Computed values

Crystal, Theory, Remark, Result
"Fm-3m KBr(100) on I4/mmm Ca4Sb2O(001), fit 2", r²SCAN+rVV10, -, work of separation per unit area 0.245 J/m^2; shortest film–substrate distance 3.10 Å; dipole potential step across the interface -0.725 eV
"film of Sr(10-10) on Nb3Si2(100), lattice match 2", r²SCAN+rVV10, -, work of separation per unit area 1.80 J/m^2; shortest film–substrate distance 3.05 Å; work function difference (Sr minus Nb3Si2) -0.740 eV
film of TaC(100) on CaCN2(01-12), r²SCAN+rVV10, this method failed a lab check: work of separation, work of separation per unit area 0.800 J/m^2
film of KBr(100) on Ba2NF(10-14), r²SCAN+rVV10, -, work of separation per unit area 0.247 J/m^2; shortest film–substrate distance 3.43 Å; dipole potential step across the interface -0.370 eV
film of PbF2(111) on RbHoS2(0001), r²SCAN+rVV10, -, work of separation per unit area 0.229 J/m^2; shortest film–substrate distance 3.11 Å; dipole potential step across the interface 0.863 eV
"film of AlPO4(10-10) on Cr2O3(01-12), lattice match 2", r²SCAN+rVV10, -, work of separation per unit area 1.16 J/m^2; shortest film–substrate distance 1.77 Å; dipole potential step across the interface 2.55 eV
film of ZnGa2O4(111) on ZnO(11-20), r²SCAN+rVV10, -, work of separation per unit area 1.90 J/m^2; shortest film–substrate distance 1.79 Å; dipole potential step across the interface -0.911 eV
film of Ti5Te4(110) on SnO2(101), r²SCAN+rVV10, this method failed a lab check: work of separation, work of separation per unit area 1.49 J/m^2